PBEsol run on MgMnP [P4/nmm], Pb substituting for Mg, 1 in 8 finished: density of states within about 0.4 eV of the Fermi level = 0.620 states/eV per atom, spin polarisation near the Fermi level = -21.90 %, net spin moment of the cell = 9.195 μB, largest spin moment on one atom = 1.547 μB
BEEF-vdW run on RhAgAuZn3 [I4/mmm] finished: density of states within about 0.4 eV of the Fermi level = 0.291 states/eV per atom, energy of mixing from RhAu2Zn3 and RhAg2Zn3 in the P4/mmm structure = -12.90 meV/atom
HISS run on Pt2Al, (100) film, about 11 Å thick finished: calculated band gap = 0.00 eV
PBEsol run on Pd2P [Cmc2_1], Te_P defect (9-fold site), dopant: Te, 8.33% finished: density of states within about 0.4 eV of the Fermi level = 0.341 states/eV per atom
r2SCAN+D3(BJ) run on Hf3Sn2S2Se8 [P-3m1] finished: lattice constant a = 3.748 Å, lattice constant c = 30.77 Å
r2SCAN run on Au2SeCl2 [P-1] finished: volume = 24.5 Å³/atom
r2SCAN run on InGa2AlO6 (001) [C2/c], t_film = 7.8 Å finished: surface energy = 1.46 J/m2
PBEsol run on Cd2SnZn2Te5 [Cm], neutral Zn-on-Cd antisite, 30-atom cell, from the pure elements finished: formation energy = 0.02 eV
PBEsol run on Mn2Au10AlIn [I4/mmm] (remark: doubtful) finished: magnetocrystalline anisotropy (positive for an easy axis) = -0.134 meV/atom, magnetocrystalline anisotropy per volume (positive for an easy axis) = -1.197 MJ/m³
HSE06 run on NaCeSe2 (11-20) [R-3m], t_film = 12.7 Å (remark: doubtful: it includes the strain energy of another functional's geometry) finished: surface energy = 0.72 J/m2
HISS run on InAl3P3As [Pmm2], V_Al (q = 0) defect (site 3 of 3), calculated in a cell of 32 atoms (remark: doubtful: the moment doesn't fit the electron count, so bands are partly filled on this k-mesh) finished: calculated widest gap near the Fermi level = 0.917 eV, calculated gap between filled and empty levels = 0.000 eV, net spin moment of the cell = 2 μB, largest spin moment on one atom = 0.464 μB
r2SCAN run on GaAl5As4Sb2 [P2], V_As (q = 0) defect (site 1 of 3), calculated in a cell of 24 atoms finished: mean outward shift of the defect site's first shell of neighbours = -0.141 Å, largest shift of a host atom = 0.505 Å
HSE06 run on Mg4Ag3 [R-3], V_Mg (q = 0) defect (next to 7 Ag and 7 Mg), 28-site supercell, μ_Ag at the Ag-rich limit (remark: doubtful: it includes the strain energy of another functional's geometry) finished: formation energy = -0.13 eV
PBEsol run on FePtCu [Imm2] finished: density of states within about 0.2 eV of the Fermi level = 0.583 states/eV per atom, mean Fermi velocity = 4.480 10⁵ m/s, spin polarisation near the Fermi level = -44.22 %, shear modulus (Hill average) = 85.81 GPa, Young's modulus (Hill average) = 226.7 GPa, largest spin moment on one atom = 2.902 μB
PBEsol run on Pd3Au3Ga2 [P-62m] finished: bulk modulus = 170 GPa
rev-vdW-DF2 run on Rh4Cu5 [I4/mmm], N_i (q = 0) defect, calculated in a cell of 27 atoms finished: density of states within about 0.4 eV of the Fermi level = 0.978 states/eV per atom